First-principles data

## unimolecular decomposition of Ge(O)H2(g) to GeH2(g) and O(g)
ωB97M-V//ωB97X-D3(BJ) results
remark: not checked against measurements
bond dissociation energy at 0 K: 4.40 eV

## amorphous Ga2O3 (a-Ga2O3), O atom (bonded to 3 Ga; 2.32 Å from the defect) at interstitial H (charge +1; as a hydroxyl; nearest metals Ga at 2.3 Å, Ga at 2.4 Å, Ga at 2.5 Å, Ga at 2.7 Å and Ga at 3.1 Å)
LAK on r2SCAN geometries results
remark: such values missed their lab check; a learned potential made the glass
quadrupole coupling C_Q of ¹⁷O: 5.00 MHz

## bond scission of adsorbed HCN that gives CN* and H* on iridium (211)
rev-vdW-DF2 results
remark: this method missed its lab check
activation barrier from the adsorbed reactant: 0.52 eV
energy of the transition state relative to the gas-phase reactant: -1.49 eV

## Si22C22O33H66 supercell representing low-k OSG (SiCOH) with one terminal methyl per Si, reaction Si-O + HF → Si-F + H-O of one molecule with one Si-O bond, transition state of attack on Si bonded to 3 O and 1 C at one representative 1.63 Å bond, displacing O bonded to 2 Si at 133° to that bond
r2SCAN+rVV10 results
remark: the glass is a bond-switching model
Bader charge of the attacked Si: 3.14 e
Bader charge of the leaving O: -1.57 e
Bader charge of the molecule's F: -0.82 e
Bader charge of the transferred H: 0.69 e

## Pd7P3 (R-3, #148), r²SCAN geometry
r2SCAN+SOC results
mean Fermi velocity: 3.84 ×10⁵ m/s

## B-doped wurtzite GaN with B on 8.33% of cation sites, single-domain (0001) epitaxial film, -3% biaxial strain, alloy modeled by one Ga44B4N48 SQS
PBEsol results
remark: not checked against measurements
elastic constant C11: 419 GPa
elastic constant C12: 179 GPa
elastic constant C13: 111 GPa
elastic constant C33: 453 GPa
elastic constant C44: 93 GPa

## hexagonal SiC (4H, P6₃mc) with 3.0×10²¹ Al atoms/cm³ occupying 6.25% of the C positions, uncharged dopants in a regular array, each on a hexagonal site next to 4 silicon atoms, r2SCAN lattice as before doping, 3m symmetry at the dopant, SOC ignored
TASK on r2SCAN geometries results
remark: not checked against measurements; another form is close in energy, and other methods may prefer it
computed mean energy of the second-lowest minority-spin impurity band in the gap (above the valence band edge): 1.64 eV
computed bottom of the second-lowest minority-spin impurity band in the gap (above the valence band edge): 1.10 eV
computed top of the second-lowest minority-spin impurity band in the gap (above the valence band edge): 2.95 eV
filling of the second-lowest minority-spin impurity band in the gap: 84 %
share on Al of the second-lowest minority-spin impurity band in the gap: 22 %
share on Al's neighbors of the second-lowest minority-spin impurity band in the gap: 33 %

## Sc2RuIn (P4/mmm), r2SCAN structure
PBEsol + Boltzmann transport with a constant relaxation time results
remark: the same calculation in r2SCAN missed its lab check on Hall coefficients for a constant mean free path
ordinary weak-field Hall coefficient at 295 K (negative if electron-like) (field along a): 2.79 ×10⁻¹⁰ m³/C
ordinary weak-field Hall coefficient at 295 K (negative if electron-like) (field along c): 5.84 ×10⁻¹⁰ m³/C
ordinary weak-field Hall coefficient at 295 K (negative if electron-like) (averaged over directions): 3.81 ×10⁻¹⁰ m³/C

## gaseous Ni(CO)2(OH2), name: aquadicarbonylnickel
binary-encounter-Bethe (BEB) theory on Hartree-Fock orbitals with an ωB97M-V threshold results
remark: not checked against measurements; its ionization threshold is unsure; Hartree-Fock's electronic state may differ from DFT's
total electron-impact ionization cross section at 8 eV: 0.0679 Å²
total electron-impact ionization cross section at 10 eV: 0.250 Å²
total electron-impact ionization cross section at 12 eV: 0.573 Å²
total electron-impact ionization cross section at 15 eV: 1.13 Å²
total electron-impact ionization cross section at 20 eV: 2.59 Å²
total electron-impact ionization cross section at 30 eV: 5.78 Å²

## C54 TiSi2 (Fddd, #70), H diffusing interstitially, path: the lowest for long-range travel along one line
RPBE results
remark: a rival form or path lies close; not checked against measurements
migration volume (positive if pressure raises the barrier): 1.0 Å³
slope of the migration barrier with tensile biaxial strain in the (001) plane: -32 meV/%
slope of the migration barrier with tensile strain under uniaxial stress along [100]: -25 meV/%

## c-Si, point defect Re_i, spin magnetic moments of 1 and 2 μB in charge states 0 and -1, respectively
DD-r2SCAN results
remark: the spin is unsure; such barriers missed their lab check, and real ones can be far lower
classical capture barrier from the configuration-coordinate curves (electron capture at charge 0): 0.19 eV
Marcus capture barrier (electron capture at charge 0): 0.16 eV

## diamond-cubic Ge (Fd-3m, #227), calculated under the RTA at a temperature of 300 K
r2SCAN + Boltzmann transport (3- and 4-phonon and isotope scattering) results
phonon frequency (below which 10% of the heat is carried): 0.48 THz
phonon frequency (below which 50% of the heat is carried): 1.6 THz
phonon frequency (below which 90% of the heat is carried): 4.1 THz

## Al7BN8 (Cm, #8), point defect Sb_B, ordered alloy
r²SCAN results
remark: this charge state isn't settled
distance from the Sb atom to its nearest neighbour, N (charge -4): 2.15 Å
displacement of the Sb atom from the lattice site (charge -4): 0.09 Å

## La7Os4C9 (C2/m, #12), crystal structure from r²SCAN, cell edges b, c, a in order of increasing length
r2SCAN+SOC + Boltzmann transport with a constant mean free path results
remark: not checked against measurements
transverse orbital magnetoresistance Δρ/ρ (averaged over three axes, with field times mean free path at 100 T nm): 1.7 %
transverse orbital magnetoresistance Δρ/ρ (averaged over three axes, with field times mean free path at 1000 T nm): 45 %
longitudinal orbital magnetoresistance Δρ/ρ (averaged over three axes, with field times mean free path at 100 T nm): 0.93 %
longitudinal orbital magnetoresistance Δρ/ρ (averaged over three axes, with field times mean free path at 1000 T nm): 31 %

## LuNi2Si2 (I4/mmm), r2SCAN structure
r2SCAN + Boltzmann transport with a constant mean free path results
remark: this method missed its lab check; the bands' parts of the mean Hall coefficient nearly cancel, so unequal scattering could change even its sign
apparent carrier density from the size of the mean Hall coefficient at 295 K: 47.6 ×10²² cm⁻³
Hall mobility at 295 K per nm of mean free path: 0.135 cm²/(V s)

## antipolar o-HfO2 (Pbca), on a (011) polar-phase template at -2% epitaxial strain, each phase in its own minimum-energy orientation
HSE06 on r2SCAN+rVV10 geometries results
remark: not checked against measurements
computed band gap: 6.11 eV

## Si0.5Ge0.5(100)-(2×1), with one H on each dimer atom, reaction Si-H* + Ti(OiPr)4 → Si-Ti(OiPr)3* + iPrOH (ligand exchange on a hydrogen-ended surface), 1.22 nm² cell
ωB97M-V//r2SCAN+rVV10 results
remark: not checked against measurements; one random arrangement of the alloy
overall barrier (largest rise from any state to a later one, desorption included): 1.40 eV

## hydrogen interstitial defect in a-In-Ga-O, In/Ga = 1/5, EF − E_CBM = 0, Δμ = 0 with respect to ½H2
HSE06 (relaxed in HSE06) results
remark: a learned potential made the glass; not checked against measurements
standard deviation over sites of the formation energy (charge +1): 0.29 eV
standard deviation over sites of the formation energy (charge -1, counting only the hydride at -1): 0.26 eV

## Ti segregated at the Σ9 (114)[1-10] symmetric tilt grain boundary in fcc Cu, 1.08 nm² per solute atom
r²SCAN results
remark: only its sign was checked against measurements
Rice-Wang change in the work of separation per solute atom (negative if embrittling) (solute left where the cleavage finds it): 0.37 eV
change in the work of separation per area (solute left where the cleavage finds it): 0.05 J/m²

## rock salt AlN with Mg on 8.33% of the cation sites and O on 8.33% of the anion sites, stress-free, one quasi-random Al44Mg4N44O4 cell
r2SCAN+rVV10 results
mean Bader charge of Al: 2.54 e
mean Bader charge of Mg: 1.72 e
mean Bader charge of N: -2.54 e
mean Bader charge of O: -1.79 e

## gas-phase dissociation AlMe(OMe)⁺ → AlMe + OCH3⁺ (rearranged)
ωB97M-V//ωB97X-D3(BJ) results
remark: not checked against measurements
dissociation energy at 0 K: 4.11 eV

## InGaZnO4 in a low-density amorphous state at 4.75 g/cm³, O atom (bonded to 2 Ga and 1 Zn at 1.86 to 1.91 Å), undefected host, quenched structure no. 3
LAK on r2SCAN geometries results
remark: such values missed their lab check; a learned potential made the glass
quadrupole coupling C_Q of ¹⁷O: 4.28 MHz

## gas-phase oxidative addition Ir(C2H4)Cp + CH3CH2I → Ir(C2H4)(C2H5)CpI
PBE0-D3(BJ)//ωB97X-D3(BJ) results
remark: the same calculation in ωB97M-V missed its lab check on activation energies; backside and radical paths weren't searched
activation enthalpy at 298 K (from separated reactants, singlet path): 1.2 kJ/mol

## baddeleyite (ZrO2), (O_i–O_i) defect complex, charge +2, atom: Zr with 8 O at 2.08 to 2.35 Å, 2.2 Å from the defect
PBEsol ΔSCF on r2SCAN geometries results
remark: such values missed their lab check, which had only other elements
core-level Zr 3d binding-energy shift (relative to the perfect crystal): 0.56 eV